Relaxed structures from a DFT study of Ga on Hf's site next to Y on Zr's site in HfZrO4 (Pc); polar orthorhombic phase, Hf and Zr in alternate (001) planes

They can include metastable forms, forms that only their symmetry keeps from distorting, and reference structures, such as a clean host or a free molecule. Many lattices were held, and may come from another functional. Learned potentials proposed many of the starting structures, and made any amorphous part.

A supercell with the defect (1 Ga, 23 Hf, 96 O, 1 Y and 23 Zr atoms, charge -1, net moment 1 μB), relaxed in HSE06:
144
Lattice="-5.2731 -10.1022 5.0861 -5.25 5.0511 -10.1482 5.2808 -5.0511 -10.1641" pbc="T T T"
Zr -0.114 -1.16 -17.793
O -1.378 -4.853 -16.484
O -1.379 0.194 -16.526
O -0.707 -2.186 -15.961
Hf -2.452 -6.202 -15.223
Hf 0.189 -3.865 -15.237
Hf -2.425 -1.154 -15.237
Ga -4.888 -8.964 -15.005
O -1.189 -4.864 -13.963
O -3.813 -0.187 -13.966
O -1.184 0.188 -13.983
O -3.815 -5.231 -13.926
O -4.537 -7.923 -13.354
O -1.918 -7.229 -13.432
O -4.548 -2.871 -13.408
O 0.681 -2.882 -13.427
O -1.926 -2.166 -13.426
Zr -0.151 -6.234 -12.688
Zr -2.771 -3.858 -12.671
Zr 2.487 -3.892 -12.732
Zr -0.142 -1.18 -12.699
Zr -2.789 1.189 -12.69
Zr -2.745 -8.903 -12.646
Zr -5.394 -6.243 -12.644
O 3.708 -5.033 -11.567
O -4.028 -10.281 -11.385
O -1.387 -9.939 -11.417
O -4.037 -5.227 -11.377
O 1.158 -5.198 -11.414
O -1.426 -4.871 -11.4
O -4.032 -0.182 -11.407
O -1.405 0.182 -11.422
O -0.73 -7.256 -10.881
O -3.34 -2.847 -10.865
O 2.02 -2.843 -10.881
O -5.972 -2.197 -10.859
O -0.686 -2.199 -10.883
O -3.344 2.208 -10.884
O -3.335 -7.903 -10.842
O -5.963 -7.242 -10.828
Hf 2.828 -6.217 -10.174
Hf -2.435 -1.17 -10.152
Hf -2.439 -11.284 -10.136
Hf -5.061 -8.925 -10.131
Hf 0.191 -8.923 -10.146
Hf -2.44 -6.225 -10.125
Hf -5.081 -3.873 -10.127
Hf 0.188 -3.875 -10.143
Hf -5.071 1.174 -10.144
O 4.158 -4.857 -8.996
O -3.838 -10.297 -8.865
O -1.25 -9.847 -8.918
O -3.815 -5.221 -8.869
O 1.474 -5.206 -8.898
O -6.455 -4.872 -8.866
O -1.165 -4.869 -8.887
O -3.803 -0.18 -8.887
O -6.426 0.179 -8.874
O -1.177 0.171 -8.905
O -1.96 -12.336 -8.409
O 0.718 -7.894 -8.36
O 0.734 -2.846 -8.38
O -1.914 -2.191 -8.366
O -4.546 2.193 -8.362
O -4.539 -7.928 -8.329
O -7.175 -7.242 -8.333
O -1.93 -7.206 -8.315
O 3.359 -7.199 -8.348
O -4.556 -2.866 -8.34
O -7.201 -2.172 -8.322
Y -0.095 -11.313 -7.621
Zr -2.759 -8.937 -7.597
Zr 2.5 -8.884 -7.599
Zr -5.42 -6.241 -7.599
Zr -0.141 -6.234 -7.594
Zr -8.111 -3.869 -7.573
Zr -2.785 -3.859 -7.595
Zr 2.509 -3.856 -7.63
Zr -5.424 -1.189 -7.594
Zr -0.153 -1.185 -7.614
Zr -2.786 1.187 -7.609
O -1.42 0.161 -6.367
O -4.053 -10.283 -6.312
O 1.279 -10.207 -6.276
O -1.428 -9.982 -6.264
O -9.371 -5.183 -6.251
O -4.053 -5.233 -6.323
O 1.223 -5.208 -6.34
O -6.699 -4.875 -6.31
O -1.418 -4.872 -6.328
O -4.051 -0.181 -6.334
O -3.347 -7.909 -5.783
O 1.903 -7.852 -5.802
O -0.723 -7.262 -5.805
O -5.987 -7.244 -5.791
O 1.922 -2.86 -5.793
O -8.739 -2.774 -5.79
O -3.374 -2.848 -5.811
O -6.026 -2.21 -5.793
O -0.726 -2.216 -5.834
O -3.365 2.196 -5.81
O -0.77 -12.586 -5.673
Hf -5.088 -8.908 -5.071
Hf 0.19 -8.917 -5.051
Hf -7.726 -6.221 -5.054
Hf -2.452 -6.228 -5.069
Hf -5.095 -3.874 -5.062
Hf 0.184 -3.863 -5.059
Hf -2.446 -1.181 -5.08
Hf -2.495 -11.243 -4.996
O -1.189 0.153 -3.867
O -3.834 -10.262 -3.793
O -1.18 -9.934 -3.786
O -3.818 -5.225 -3.807
O -6.444 -4.876 -3.797
O -1.187 -4.893 -3.814
O -3.841 -0.2 -3.823
O -9.039 -5.225 -3.747
O -4.558 -7.921 -3.273
O -7.187 -7.242 -3.276
O -1.919 -7.24 -3.28
O -4.571 -2.868 -3.278
O 0.693 -2.889 -3.261
O -1.919 -2.22 -3.329
O -1.95 -12.236 -3.195
Zr -2.776 -8.904 -2.51
Zr -5.417 -6.24 -2.523
Zr -0.155 -6.234 -2.527
Zr -2.786 -3.856 -2.531
Zr -0.168 -1.158 -2.498
O -1.423 -4.881 -1.255
O -4.041 -10.295 -1.247
O -1.414 -9.912 -1.232
O -4.055 -5.232 -1.249
O -3.35 -7.89 -0.757
O -3.379 -2.826 -0.755
O -5.997 -7.266 -0.729
O -0.737 -2.24 -0.724
Hf -2.454 -11.284 0.021
Hf -5.083 -8.939 -0.004
Hf -2.457 -6.225 0.019
O -3.775 -5.151 1.243
O -3.83 -10.358 1.305
O -4.503 -8.017 1.702
